Simulation summary

With r2SCAN with independent particles and HSE06's gap, where absorption reaches 1 per μm, we obtain for triclinic SnSbSF<sub>3</sub> (P1) (remark: by direct transitions alone, 0.11 eV above the indirect gap) a photon energy at which absorption reaches 1 per μm of 3.51 eV. With r2SCAN+rVV10 with independent particles and HSE06's gap, where absorption reaches 1 per μm, we obtain for LiGe2N3 (Imm2) (remark: by direct transitions alone, 0.30 eV above the indirect gap) a photon energy at which absorption reaches 1 per μm of 3.51 eV.